Calculated properties

## m-HfO2, Hf-site Re, M_tot = 3 μ_B at q = -2, M_tot = 2 μ_B at q = -3, metastable state at q = -3
HISS results
remark: one charge is never the lowest (negative U); the spin is unsure
generalised configuration coordinate offset ΔQ between the -2 and -3 charge states: 2.99 amu^½ Å
largest atomic displacement between the -2 and -3 charge states: 0.17 Å